Calculated properties

At the ωB97X-D3(BJ) level, gaseous GeCl3(NSi2H6)⁻ (doublet, anion of: trichloro(disilylamino)germane) shows a largest angle subtended at Ge by Cl and N of 103 deg.
At the r2SCAN+rVV10 level, the reaction Hf(NMe2)4 → Hf(NMe2)3* + NMe2* (dissociative adsorption) on bare hexagonal La2O3(0001) (lateral cell area of 1.20 nm²) (remark: the saddle may be that of another motion) shows a TS distance between the Hf and O atoms that become bonded of 1.96 Å, a TS distance between the N and La atoms that become bonded of 2.46 Å, a d(Hf–N) at the TS (bond cleaved) of 3.59 Å and a lower bound on the imaginary frequency of the transition state of 50 cm-1.
According to RPBE//rev-vdW-DF2, the reaction (EtCp)* → cyclo[C(CHCH3)CHCHCHCH]* + H* on Si-terminated NiSi2(111) has an activation energy from the adsorbed reactant of 0.98 eV.
At the harmonic transition-state theory on RPBE//rev-vdW-DF2 level, COOH* → COH* + O* on W(110) shows a log10 of the forward rate constant in s⁻¹ at 200 °C of 10.7, a log10 of the forward rate constant in s⁻¹ at 300 °C of 11.2, a log10 of the forward rate constant in s⁻¹ at 400 °C of 11.5 and a log10 kb (s⁻¹ per site, unit coverages) at 300 °C of -3.8.